DFT results

HSEsol gives InLaSe3 in R3m a calculated lowest direct bandgap of 1.200 eV.

HSE06 predicts that Cd5SnSeTe5 in Cm has a calculated energy band gap of 0.0 eV.

PET-OMat-S (machine-learned potential) predicts that Al2PSb in I-42d (-1.6% uniaxial strain along [100]) has an average volume per atom of 25 A^3/atom.

HSE06 predicts that Ni2Pd2CoMn in P2/m (+1.5% uniaxial strain along [010], other dimensions held) has a calculated energy band gap of 0.0 eV.

GW (G0W0 from PBE) predicts that Zn2CaO3 in P3m1 (at 12 GPa) has a calculated lowest direct bandgap of 2.553 eV.

LDA predicts that TiHfLaKO6 in F-43m has an average volume per atom of 12 A^3/atom.

WC gives IrFe4Ti in F-43m (spins parallel) a magnetic moment of 1.1 Bohr magnetons per atom.

r2SCAN predicts that Pt5Fe in P4/mmm has a magnetic moment of 0.8 Bohr magnetons per atom.

optPBE-vdW gives In2Mn in P4/mmm an average volume per atom of 22 A^3/atom.

HSE06+D3 gives antimony oxybromide in P4/nmm (+4.5% biaxial strain in the (001) plane, other dimensions held) an average distance from each atom to its closest neighbor of 2.578 angstrom, a minimum distance from Br to its nearest neighbors of 3.171 angstrom and a longest center-to-vertex distance in the Br coordination polyhedron of 3.306 angstrom.

LDA predicts that InSbF6 in C2/m (-3% uniaxial strain along [100]) has a CBM effective mass of 0.54 mₑ.

HSE06 predicts that orthorhombic indium tungstate (-1.5% biaxial strain in the (001) plane) has a longest center-to-vertex distance in the O coordination polyhedron of 1.769 angstrom and a lattice strain Δd/d0 of the (001) planes of 1.006 %.

PBEsol gives Al5Ru2Ti in Pmmm an average volume per atom of 14 A^3/atom.

mBEEF predicts that copper metasilicate in Pmma (-2.4% biaxial strain in the (001) plane) (remark: not the ground state; doubtful) has a CBM effective mass of 2.28 mₑ.

r2SCAN predicts that red lead in P4_2/mbc has a lattice parameter a of 8.902 angstrom, a lattice constant c of 6.645 angstrom, a crystal density of 8.646 g/cm^3, an average distance from each atom to its closest neighbor of 2.194 angstrom, a minimum distance from Pb to its nearest neighbors of 2.156 angstrom and a longest center-to-vertex distance in the Pb coordination polyhedron of 2.337 angstrom. Experiment gives Pb3O4 (P42/mbc) a = 8.87, c = 6.58 Å (PbPb2O4 type) and a density of 9100 kg/m³ (minium).

HSE06+D3 predicts that Zr4N4BrClI2 in Aem2 has a crystal density of 4.664 g/cm^3, an average distance from each atom to its closest neighbor of 2.363 angstrom, a lattice parameter a of 7.259 angstrom, a cell length b of 8.192 angstrom and a lattice constant c of 18.92 angstrom.